First-principles data

Mg3YRhNi7 (R3m), Co substituting for Rh, 1 in 4
functional: r2SCAN
remark: doubtful
energy of substitution: 0.97 eV

VW$_{3}$ (Immm)
functional: PET-OMAD-S (machine-learned potential)
Voigt–Reuss–Hill shear modulus: 99.28 GPa
VRH-averaged elastic modulus E: 264.9 GPa
C11: 398.1 GPa
C12: 201.8 GPa
C13: 197.8 GPa
C33: 402.0 GPa

B$_{2}$CoGaO$_{6}$ (R$\bar{3}$), $\mathrm{Cd_{Ga}}$, 1 out of 4
functional: PBEsol
total magnetic moment per cell: 1 μB
maximum site-projected spin moment: 0.194 μB

Cl$_{6}$Cu$_{2}$Sn, 2D slab
functional: HSE12s
calculated widest DOS gap near the Fermi level E$_{F}$: 2.963 eV
calculated ε(lowest unoccupied) − ε(highest occupied): 2.489 eV

Ca2LaZn3 (P4/mmm), (101) surface, 10.3 Å film
functional: r2SCAN
calculated electronic band gap: 0.00 eV

(010) Ag$_{2}$CuZn$_{3}$ surface (Cmmm), slab thickness = 6.3 Å
functional: PET-OMat-S (machine-learned potential)
γ$_{surf}$: 0.91 J m-2

P$_{2}$SbSr$_{4}$ (I$\bar{4}$2d), neutral $\mathrm{P_{Sb}}$, 28-atom supercell, elemental reference states
functional: rMS-RPBEl
remark: doubtful: it includes the strain energy of another functional's geometry
defect formation enthalpy ΔH$_{f}$: -0.38 eV

(100) InPt$_{2}$Y$_{2}$ surface (P4/mbm), slab thickness = 11.5 Å
functional: PBEsol
workfunction: 3.24 eV

As$_{2}$Fe$_{3}$Ti$_{2}$ (R3m)
functional: PET-OMat-S (machine-learned potential)
B$_{0}$: 180 GPa

(001) Ge$_{2}$Sn surface (Cmcm), hydrogen-terminated film, 10.3 Å thick
functional: rVV10
workfunction: 4.14 eV

(0001) Cu$_{2}$Rh surface (P$\bar{3}$m1), slab thickness = 18.8 Å
functional: r2SCAN
average nearest-neighbor distance: 2.559 Å
slab thickness d between the centres of the outermost atoms: 16.78 Å
minimum atomic pair distance r$_{min}$: 2.503 Å

(11$\bar{2}$0) GeMnPt surface (P$\bar{6}$m2), slab thickness = 4.2 Å
functional: PBEsol+SOC
electronic DOS in a window of about ±0.2 eV centered on the Fermi energy: 0.678 states/eV per atom
maximum site-projected spin moment: 3.697 μB
highest atom-resolved orbital moment m$_{L}$ in absolute value: 0.033 μB

Au$_{6}$Ba$_{2}$PdSi (R$\bar{3}$m)
functional: PBEsol
electronic DOS in a window of about ±0.4 eV centered on the Fermi energy: 0.395 states/eV per atom

Sr₄SiGeF₁₆ (No. 12)
functional: r2SCAN
ΔE$_{f}$: -3.73 eV atom⁻¹

(11$\bar{2}$0) As$_{2}$Ga$_{3}$InN$_{2}$ surface (R3m), slab thickness = 3.6 Å
functional: r2SCAN
calculated smallest valence-to-conduction band gap at the same k-point: 1.976 eV

AgMg$_{5}$Sn$_{4}$ (P4/mmm)
functional: PBEsol
B$_{0}$: 48 GPa

In$_{2}$O$_{7}$Si$_{2}$ (C2/m), $\mathrm{B_{Si}}$, 1 out of 8
functional: r²SCAN+rVV10
calculated ε(lowest unoccupied) − ε(highest occupied): 0.801 eV

(110) tetragonal GeP surface (I4mm), slab thickness = 10.0 Å
functional: r2SCAN
workfunction: 4.35 eV

(110) CaY$_{8}$ surface (I4/mmm), slab thickness = 22.6 Å
functional: PBEsol
workfunction: 2.82 eV

Ga$_{5}$In$_{3}$P$_{2}$Sb$_{6}$ (Pmm2), $\mathrm{As_{P}}$ (next to 2 Ga and 2 In), 1 out of 4
functional: r2SCAN
lattice parameter a: 4.327 Å
unit-cell edge length b: 4.337 Å
c lattice constant: 24.67 Å
average distance from the dopant site to its 4 nearest neighbors: 2.611 Å
change in cell volume per atom: 0.655 %

CdPb$_{4}$S$_{5}$ (Immm)
functional: PBEsol
ΔE$_{f}$: -0.53 eV atom⁻¹

As$_{2}$In$_{3}$Sb (P$\bar{3}$m1), neutral $\mathrm{In_{As}}$, 24-atom supercell
functional: HISS
electronic DOS in a window of about ±0.4 eV centered on the Fermi energy: 0.375 states/eV per atom

Ge$_{3}$Ni$_{2}$Sc (Fmmm), $\mathrm{Co_{Ni}}$ (5-fold site), 1 out of 8
functional: r2SCAN
energy of substitution: 0.44 eV

(110) NaCl-type AsIn surface, slab thickness = 12.0 Å
functional: v2-sregTM
workfunction: 4.76 eV
measured: AsIn (F-43m): work function = 4.9 eV (single crystal, (110) face, cleaved facet)

AgBi3S5 (C2/m), Cd substituting for Bi (site 1 of 3), 1 in 18
functional: r2SCAN
remark: doubtful
energy of substitution: -0.20 eV

O$_{2}$SW (Cmmm)
functional: vdW-DF2
remark: doubtful: it includes the strain energy of another functional's geometry
formation energy referenced to the P6/mmm phases of WO$_{3}$ and WS$_{3}$: 188.3 meV atom⁻¹

(11$\bar{2}$0) MgPbS$_{3}$Sn surface (P3m1), slab thickness = 9.9 Å
functional: r2SCAN
valence band maximum below the vacuum level: 4.38 eV

rhombohedral graphite (C) (R$\bar{3}$m), $\mathrm{Cl_{C}}$, 3.12% Cl substitution
functional: rVV10
remark: doubtful
total magnetic moment per cell: 0.481 μB
maximum site-projected spin moment: 0.049 μB

BiSc$_{2}$Se (R$\bar{3}$m), $\mathrm{Ti_{Sc}}$, 1 out of 14
functional: HSE06
energy of substitution: 1.51 eV

Au$_{5}$GeIn (P4/mmm)
functional: r2SCAN
electronic DOS in a window of about ±0.4 eV centered on the Fermi energy: 0.304 states/eV per atom

PdCu5Zn6 (Cmmm), (010) surface, 11.4 Å film
functional: SG4
workfunction: 4.43 eV

CuInMgTi, thin film exposing the (110) face, ~11 Å thick, outermost In replaced by Ga
functional: PBEsol
workfunction: 3.98 eV